DFT results

## hydroxylated β-Ga2O3(010) (5.8 terminal + 5.8 bridging OH per nm²) with adsorbed CF2, coverage 0.73 per nm², reacted: CHOF2 (with OH from the surface, on Ga)
ωB97M-V//r2SCAN+rVV10 results
remark: not checked against measurements; other products may be lower
reactive adsorption energy from the gas (negative if exothermic): -1.71 eV